Calculated properties

formula & case & functional & remark & quadrupole coupling C_Q of ¹⁷O [MHz] \\
\hline
amorphous InGaZnO4 of low density (5.24 g/cm³) & O atom (bonded to 2 Ga and 1 Zn at 1.83 to 1.98 Å), defect-free, quenched sample 7 & HSE06 on r2SCAN geometries & such values missed their lab check; a learned potential made the glass & 5.78 \\